r2SCAN+rVV10 run on Nb6C3P2Cl2 (P-3m1) finished: net magnetic moment μ = 0.00 μB/atom
r2SCAN+rVV10 run on BiPoI (P3m1) finished: net magnetic moment μ = 0.00 μB/atom
PBE0 run on cubic NbBaO3 finished: net magnetic moment μ = 0.00 μB/atom
rev-vdW-DF2 run on WTa2Te6 (P3m1) finished: net magnetic moment μ = 0.00 μB/atom
r2SCAN meta-GGA run on Al4W (Im-3m) finished: net magnetic moment μ = 0.00 μB/atom
r2SCAN+rVV10 run on MgSb2Se4 (Fd-3m) finished: net magnetic moment μ = 0.00 μB/atom
r2SCAN meta-GGA run on TiSrSiO5 (C2/c) finished: net magnetic moment μ = 0.00 μB/atom
r2SCAN+rVV10 run on TlCsSb2O4 (P-1) finished: net magnetic moment μ = 0.00 μB/atom
r2SCAN+rVV10 run on TlNa7Se2 (I4/mmm) finished: net magnetic moment μ = 0.00 μB/atom
r2SCAN+rVV10 run on Na3SbS3 (R3m) finished: net magnetic moment μ = 0.00 μB/atom
optB86b-vdW run on CaLiN (Pnma) finished: net magnetic moment μ = 0.00 μB/atom
r2SCAN+rVV10 run on GaPSeS3 (P2_1/c) finished: net magnetic moment μ = 0.00 μB/atom
r2SCAN meta-GGA run on Li2NaSb (F-43m) finished: net magnetic moment μ = 0.00 μB/atom
r2SCAN+rVV10 run on HgZnTe2 (I-42d) finished: net magnetic moment μ = 0.00 μB/atom
r2SCAN meta-GGA run on LiSrAlH6 (F-43m) finished: net magnetic moment μ = 0.00 μB/atom
r2SCAN+rVV10 run on ZrCu2OI4 (Immm) finished: net magnetic moment μ = 0.00 μB/atom
r2SCAN meta-GGA run on CoBaNaH6 (F-43m) finished: net magnetic moment μ = 0.00 μB/atom
rev-vdW-DF2 run on NbTiS6 (Pm) finished: net magnetic moment μ = 0.00 μB/atom
GGA-PBEsol run on MoCoP2 (P63/mmc) finished: net magnetic moment μ = 0.00 μB/atom
GGA-PBEsol run on CdAu2Ti (Fm-3m) finished: net magnetic moment μ = 0.00 μB/atom
r2SCAN meta-GGA run on Hg8PtSr (P4/mmm) finished: net magnetic moment μ = 0.00 μB/atom
r2SCAN+rVV10 run on SnInCl3 (R3c) finished: net magnetic moment μ = 0.00 μB/atom
GGA-PBEsol run on AlZnY (P-62m) finished: net magnetic moment μ = 0.00 μB/atom
r2SCAN meta-GGA run on CuLa2LiO4 (P4/mmm) finished: net magnetic moment μ = 0.00 μB/atom